Calculated properties

According to PBEsol, an iron substitutional on titanium (FeTi) (site 2 of 2) in Zr4Ti3N7 in P-1 (1 in 6) has an electronic density of states near the Fermi level (within about 0.4 eV) of 0.368 states/eV per atom, a spin polarization around the Fermi energy of -9.67 %, a total magnetic moment per cell of 3.003 Bohr magnetons and a highest spin magnetic moment among all atomic sites of 2.880 Bohr magnetons.
According to HSE06, neutral boron at an interstitial site (B_i) in Zr3RhCu2Al3 in P31m (27-atom cell) has an electronic density of states near the Fermi level (within about 0.4 eV) of 0.483 states/eV per atom.
At the r2SCAN level, ScZrCoSi2 in C2/m shows an a of 9.858 Å, a cell parameter along the b axis of 3.898 Å and a cell length c of 9.388 Å.
At the PBEsol level, the (100) facet of ZrPd6Au2 in C2/m (16.8 Å film) shows a WF of 4.9 eV.
According to PBEsol, Zr3Au3Cu2 in P-62m (remark: without LO-TO splitting) has a maximum zone-center phonon frequency (no LO-TO splitting) of 225 cm^-1.
At the LDA (VWN) level, MgGdAg in P-62m (remark: not the ground state) shows a magnetic moment of 2.4 μB/atom.
At the r2SCAN level, a neutral Ca vacancy in CaPdCd in Pnma (24-atom cell, from the pure elements) shows an E_form of 2.7 eV.
According to PBEsol, a neutral zirconium antisite on the tantalum site (ZrTa) in Zr2TaRh in P4/mmm (32-atom cell) has an electronic density of states near the Fermi level (within about 0.4 eV) of 0.914 states/eV per atom.
According to PET-MAD-S 1.6 (machine-learned potential), the (100) facet of stannite Cu2CdGeSe4 (5.7 Å film) has a surface energy σ of 0.7 J m-2.
According to rVV10, a sheet of MnPdO4 in C2/m (2 layers) (remark: not the ground state) has a highest spin magnetic moment among all atomic sites of 2.589 Bohr magnetons.
According to MACE-MPA-0 (machine-learned potential), Fe2Pt6Ni in Fmmm has a G_VRH of 83.16 GPa, a Hill-averaged Young's modulus of 222.8 GPa, a frequency of the highest optical mode at Γ in the computed cell of 244.5 cm^-1, a Poisson's ratio (Voigt–Reuss–Hill average) of 0.340, a longitudinal wave speed c_L in a polycrystal of 4.482 km s⁻¹ and a polycrystalline shear wave velocity of 2.208 km s⁻¹.
At the r2SCAN+SOC level, a neutral selenium interstitial (Se_i) in Sc4BiSe3 in Pmmm (32-atom cell, from the pure elements) (remark: doubtful: it includes the strain energy of another functional's geometry) shows an E_form of 1.5 eV.
According to TM, SrScPt2In in I-4m2 has an electronic density of states near the Fermi level (within about 0.4 eV) of 0.642 states/eV per atom.
According to r2SCAN, AgCu2Al5 in Cm has an electronic density of states near the Fermi level (within about 0.4 eV) of 0.268 states/eV per atom.
According to r2SCAN, the (010) surface of Ca2Fe2Ge2N in C2/m (5.9 Å film) has a magnetic moment of 0.7 μB/atom.
According to TM, a neutral Br vacancy in BaCa2Br6 in P-31m (27-atom cell) has a computed width of the largest electronic gap close to E_F of 3.340 eV and a computed energy gap between occupied and unoccupied states of 0.407 eV.
According to HSE06, the (010) surface of CuInGa3 in P21/m (7.8 Å film) has an electronic density of states near the Fermi level (within about 0.2 eV) of 0.312 states/eV per atom.
According to PBEsol, Ta2CrFeRu2 in C2/m has a mean separation ⟨d⟩ between iron and its 12 closest neighbors of 2.674 Å and a mean separation ⟨d⟩ between ruthenium and its 12 closest neighbors of 2.676 Å.
According to PBEsol, a silicon substitutional on phosphorus (SiP) in InAl4PAs4 in Cm (1 in 5) has a ΔE_sub of 2.2 eV.
According to AM05, Hf2TiGe2 in P4/mbm has an electronic density of states near the Fermi level (within about 0.4 eV) of 0.779 states/eV per atom.
According to SevenNet-0 (machine-learned potential), Sb substituting for Sn in NbSnS2Se2 in P-3m1 (1 in 4) (remark: doubtful: it includes the strain energy of another functional's geometry) has a ΔE_sub of 0.7 eV.
According to PBEsol, a neutral Hf vacancy (next to 12 Fe, 1 Hf and 3 V) in Hf3VFe8 in R3m (36-atom cell) (remark: doubtful) has an electronic density of states near the Fermi level (within about 0.4 eV) of 1.005 states/eV per atom, a spin polarization around the Fermi energy of -7.28 %, a total magnetic moment per cell of 32.48 Bohr magnetons and a highest spin magnetic moment among all atomic sites of 1.769 Bohr magnetons.
At the r2SCAN+SOC level, a neutral missing silver atom (VAg) in Pd6Au2Ag in C2/m (36-atom cell, from the pure elements) (remark: doubtful: it includes the strain energy of another functional's geometry) shows an E_form of 1.4 eV.
At the PBEsol level, a neutral gallium antisite on the manganese site (GaMn) in MnFeGa2 in P4/mmm (32-atom cell) shows an electronic density of states near the Fermi level (within about 0.4 eV) of 0.748 states/eV per atom, a spin polarization around the Fermi energy of -49.02 %, a total magnetic moment per cell of 29.3 Bohr magnetons and a highest spin magnetic moment among all atomic sites of 2.615 Bohr magnetons.
At the r2SCAN level, the (11-20) facet of Ba3Ca in P-6m2 (8.4 Å film) (remark: doubtful: a label or description may not fit the structure that was computed) shows a surface energy σ of 0.3 J m-2.
According to r2SCAN+rVV10, a germanium substitutional on gallium (GeGa) in Ca2IrGaO6 in C2/m (1 in 4) has a ΔE_sub of 0.2 eV.
At the r2SCAN+D3(BJ) level, neutral hydrogen at an interstitial site (H_i) in Ba4Bi2O in P21/m (28-atom cell) (remark: doubtful) shows a total magnetic moment per cell of 0.500 Bohr magnetons and a highest spin magnetic moment among all atomic sites of 0.110 Bohr magnetons.
At the r2SCAN+SOC level, a neutral In-on-Pd antisite (next to 6 Au, 2 In and 4 Pd) in Pd6Au5In in Immm (36-atom cell, from the pure elements) (remark: doubtful: it includes the strain energy of another functional's geometry) shows an E_form of -0.4 eV.
According to r2SCAN+SOC, the (0001) facet of Ca3InN3 in P63/m (5.0 Å film) has a surface energy σ of 0.6 J m-2.
According to r2SCAN, an antimony substitutional on aluminum (SbAl) (site 1 of 2) in D022 TiAl3 (1 in 27) has an a of 3.833 Å, a cell length c of 8.627 Å, an average of the 12 shortest interatomic distances from the doping site of 2.876 Å and a relative change in mean atomic volume of 1.252 %.
At the r2SCAN level, hexagonal TbH3O3 shows an E_f of -2.1 eV per atom.
At the PBEsol level, the (101) facet of Sr5Ca in P4/mmm (13.2 Å film) shows a WF of 2.6 eV.